Calculated properties

Within DFT-r2SCAN, Ca₆Pd₅Zn (Immm, No. 71) is found to have an ε_2^inter(0.5 eV) of 27, an ε_2^inter(0.75 eV) of 40, an ε_2^inter(1 eV) of 56, an ε_2^inter(1.25 eV) of 29, an ε_2^inter(1.5 eV) of 17 and an ε_2^inter(2 eV) of 7.2.

Al₉CaPt (P6₃/mmc, No. 194) was studied in DFT-r2SCAN, where its ε_2^inter(3 eV) equals 20 and its ε_2^inter(5 eV) equals 4.0.

Mo₂VW₄ (P1̄, No. 2) was studied in DFT-r2SCAN, where its ε_2^inter(3 eV) equals 22 and its ε_2^inter(5 eV) equals 23.

AlInY₂ (P4/mmm, No. 123) was studied in DFT-r2SCAN, where its ε_2^inter(3 eV) equals 13 and its ε_2^inter(5 eV) equals 4.8.